At the rev-vdW-DF2 level, BHOC(CF$_{3}$)(CHC(CF$_{3}$)(O)) on Ir(100) shows a minimum bond length from adsorbed-species boron to surface iridium of 2.07 Å, a minimum bond length from adsorbed-species carbon to surface iridium of 2.12 Å, a minimum bond length from adsorbed-species oxygen to surface iridium of 2.02 Å, a d_B–H of the adsorbed species of 1.20 Å, a d_B–O of the adsorbed species of 1.36 Å and a longest oxygen-carbon bond length in the adsorbate of 1.41 Å.